First-principles data

We ran LAK on r2SCAN geometries on an In atom (bonded to 5 O; 2.95 Å from the defect) at an O vacancy holding two H (charge 0; as two H on metals; the missing O was bonded to 2 In and 1 Zn; nearest metals Zn at 1.9 Å, In at 2.2 Å, In at 2.4 Å, Zn at 3.2 Å and In at 3.4 Å) in non-crystalline In-Zn oxide of metal composition In:Zn = 5:1 (remark: such values missed their lab check, which had only other elements; a learned potential made the glass; the structure isn't a minimum in HSE06) and found that its quadrupole coupling C_Q of ¹¹⁵In is -154 MHz. We ran HSE06 on r2SCAN geometries on an In atom (bonded to 5 O and 1 H; to 6 O without the defect; 2.30 Å from the defect) at an O vacancy holding two H (charge +2; as one H on metal and a hydroxyl; the missing O was bonded to 2 In and 2 Ga; nearest metals Ga at 1.9 Å, In at 2.2 Å, In at 2.3 Å, Ga at 3.3 Å and Ga at 3.5 Å) in non-crystalline In-Ga oxide of metal composition In:Ga = 2:1 (remark: such values missed their lab check, which had only other elements; a learned potential made the glass) and found that its quadrupole coupling C_Q of ¹¹⁵In is 383 MHz.